Q: What does r2SCAN meta-GGA give for PdInSb (Fmmm, #69) (lattice parameters set to AgInSb values) (remark: doubtful: it relaxed to a cell whose proportions differ from the given one's by over 8%)?
A: The DOS within ~0.2 eV of EF is 0.432 states/eV per atom, the directionally averaged bare plasma frequency is 4.776 eV and the bulk resistivity × MFP, directional mean is 16.35 10⁻¹⁶ Ω m².

Task: estimate the Stillinger-Weber (force field) result for 4H-ZnS (P63mc) (-2.4% uniaxial strain along [11-20]).
Answer: strain energy per atom 2.888 meV per atom and uniaxial stress σ (positive in tension) -2.270 GPa

Task: estimate the HSE06 hybrid DFT result for YMoN3 (Ama2).
Answer: average volume per atom 14 Å³/atom

Task: estimate the HSE06 hybrid DFT result for Ba3NAs (P63/mmc, #194).
Answer: average volume per atom 31 Å³/atom

Q: What does r2SCAN+D3(BJ) give for In2GaTeSe2 (P3m1) (+1.6% uniaxial strain along [11-20])?
A: The unit-cell edge length a is 4.041 Å, the cell parameter along the c axis is 25.23 Å, the density is 5.392 g/cm^3, the avg. NN distance rNN is 2.631 Å, the shortest In–X distance (X in the first shell) is 2.599 Å and the longest In–X distance (X = first-shell neighbor) is 2.789 Å.

Task: estimate the r2SCAN meta-GGA result for YScO4 (Cm) (at 6 GPa).
Answer: lowest optical phonon frequency at Γ (imaginary shown as negative) 170.5 cm^-1

Q: What does HISS give for Rh3NiGa2 (P-3m1)?
A: The magnetic moment per atom is 0.3 Bohr magnetons per atom.

Task: estimate the SevenNet-0 (machine-learned potential) result for Zr2MoB6 (P6/mmm, #191).
Answer: arithmetic mean of the Voigt and Reuss shear moduli 97.75 GPa, isotropic Young's modulus in the Voigt–Reuss–Hill (VRH) scheme 259.6 GPa, elastic stiffness constant C11 419.6 GPa, elastic stiffness constant C12 194.5 GPa, elastic stiffness constant C13 188.7 GPa and elastic stiffness constant C33 308.8 GPa